DFT results

monoclinic In$_{3}$AlGaP$_{2}$As$_{3}$ (space group Pm, No. 6)
functional: SCAN
remark: doubtful: it includes the strain energy of another functional's geometry
energy of mixing from In3Ga2P2As3 and In3Al2P2As3 in the R3m structure: 0.649 meV/atom